## ruthenium metal (P63/mmc, No. 194), N-P pair (interstitial N and P on Ru's site), separated by 4.45 Å, 1 host atom adjacent to both, 6 Ru around N, 96-site supercell
RPBE on rescaled r2SCAN geometries results
remark: not checked against measurements; the interaction reaches far, so further shells and periodic images may matter
E_bind (> 0 attractive, < 0 repulsive): 0.135 eV

## molybdenum (Im-3m, No. 229), Cu-O pair (Cu on Mo's site and interstitial O), pair at 1.96 Å in a cell of 108 lattice sites, no bridging host atoms, 5 Mo in the first shell of O
r²SCAN results
remark: not checked against measurements; the interaction reaches far, so further shells and periodic images may matter
E_bind (> 0 attractive, < 0 repulsive): 1.046 eV